Simulation summary

crystal & symmetry & system & theory & remark & volume [Å³ per atom] \\
\hline
SnNbHf$_{2}$S$_{8}$ & P2/m & - & r²SCAN+D3(BJ) & - & 22 \\
Ir$_{2}$PtCuCo$_{2}$Si$_{6}$ & Pm & - & DFT (PBEsol) & doubtful: the cells may differ in a second way, such as a distortion that only some of them made, so their differences needn't come from the stated change & 14 \\
K4Na2SbBi & P-6m2 & - & WC & - & 38 \\
Be$_{2}$Cd$_{3}$Se$_{4}$Te & R3m & uniaxial [0001] strain of +2% & PET-OMat-S (machine-learned potential) & - & 26 \\
Bi$_{2}$NiV$_{6}$ & P$\bar{6}$2m & - & r2SCAN meta-GGA & - & 16 \\
InMgRbTe$_{2}$ & Cmme & - & vdW-DF3-opt2 & - & 40 \\
OsTa$_{3}$ & Pm$\bar{3}$n & uniaxial [110] strain of -0.75% & DFT (PBEsol) & - & 17 \\
Bi$_{2}$AuCuTe$_{6}$ & Cm & - & DFT (PBEsol) & - & 32 \\
Mg2SnSe4 & Fd-3m & +0.8% biaxial strain in the (001) plane & HSE06 hybrid DFT & - & 25 \\
AlScY$_{2}$N$_{4}$ & C2/m & - & PET-OMat-S+D3(BJ) (machine-learned potential) & - & 12 \\
Pb$_{3}$SnCo$_{8}$Mn$_{4}$ & Pm$\bar{3}$m & uniaxial [001] strain of -0.8% & DFT (PBEsol) & - & 13 \\
Ni$_{3}$Co$_{3}$Ru & R3m & (0001) plane strained biaxially by +1.5% & r2SCAN meta-GGA & - & 12 \\
TaZrHfS$_{6}$ & P3m1 & at a pressure of 2 GPa & rev-vdW-DF2 & - & 20 \\
Si2C3 & Imm2 & at 3 GPa & rev-vdW-DF2 & - & 10 \\
In$_{3}$B$_{2}$As$_{5}$ & Imm2 & - & HSE06 hybrid DFT & - & 21 \\
Pb$_{6}$SiGeO$_{2}$ & P4/mmm & - & r2SCAN meta-GGA & - & 25 \\